{"compound": "Ca3SiO", "space_group": "#74", "system": "In replacing Ca (11-fold site), 1 in every 18 substituted", "method": "PBEsol+D3(BJ)", "remark": "doubtful", "net spin magnetisation per cell [μB]": 0.357, "largest local magnetic moment (spin contribution) [μB]": 0.051}
{"compound": "AlGaPSb", "space_group": "#156", "system": "neutral missing Al atom (next to 1 P and 3 Sb), supercell size: 48 atoms", "method": "r2SCAN meta-GGA", "remark": "doubtful", "net spin magnetisation per cell [μB]": 0.143, "largest local magnetic moment (spin contribution) [μB]": 0.012}